DFT results

Fe₄O₅ (Cmcm) | r²SCAN | modulus of rigidity (G): 77 GPa | E-modulus: 205 GPa
Ti2AlC MAX phase (P63/mmc) | r²SCAN | crystal density: 4.04 g cm⁻³ | energy above the convex hull of competing phases: -13 meV atom⁻¹ | E_coh: 5.94 eV atom⁻¹ | DOS(EF): 0.31 per eV per atom [experimental value: density = 4.1 g/cm³ (211 MAX phase)]
Al₅P₃Se₃ (Pmm2) | the RPA on formation and cohesion (on r2SCAN's orbitals) | E_coh (RPA): 3.96 eV atom⁻¹ | formation energy in the random phase approximation: -0.93 eV atom⁻¹
sulvanite-type Cu₃NbS₄ | a learned potential, quasi-harmonic to first order, on a structure that the potential relaxed and DFT didn't | orientationally averaged coefficient of linear thermal expansion α at 300 K from a machine-learned interatomic potential: 13.1 ppm/K | mean linear thermal expansion coefficient from 300 to 1000 K predicted by a machine-learning potential: 14.0 ppm/K | average Grüneisen parameter at 300 K from a machine-learning potential: 0.88 | αV KT (300 K, ML potential): 1.58 MPa/K | MLIP-predicted coefficient of thermal expansion αa at 300 K: 13.1 ppm/K | linear thermal expansivity parallel to b at T = 300 K (machine-learned force field): 13.1 ppm/K
Be3N2 (P63/mmc) | r²SCAN | bulk elastic modulus: 223 GPa
(2̄11) Pd₂Ag₅Au₂ surface (P1̄) | r²SCAN | E_vac − EF: 4.69 eV
MgMnN₂ (R3̄m) | r²SCAN | computed energy band gap: 1.24 eV
Ba₃Ru₂O₇ (I4/mmm) | r²SCAN | volume: 14.4 Å³/atom
Nb₈Mn (I4/mmm) | r²SCAN | formation energy from the elements: 0.02 eV atom⁻¹
Sb4Te3Se3 (Cm) | r²SCAN | formation energy from the elements: -0.21 eV atom⁻¹
Ce2Ru2Sn (Cmmm) | the free ion's multiplets | μ_eff (free f ion, 300 K): 2.6 Bohr magnetons
SrAlSiN₃ (Cc) | diffusion Monte Carlo on cohesion (with LDA's fixed nodes, against r2SCAN) | diffusion Monte Carlo correction to the cohesive energy: -0.02 eV atom⁻¹